DFT results

Formula & Space group & System & Functional & Remark & Common logarithm of the vacancy content per matrix atom that puts half of the B in B–vacancy complexes at 100 °C & Common logarithm of the vacancy content per matrix atom that puts half of the B in B–vacancy complexes at 400 °C & Common logarithm of the vacancy content per matrix atom that puts half of the B in B–vacancy complexes at 800 °C \\
\hline
TaN & P-62m & B bound to the Ta vacancy, energetically most favorable Ta site & RPBE on rescaled r2SCAN geometries & not checked against measurements; includes the vacancy's move to another kind of site & -25.6 & -14.2 & -9.0 \\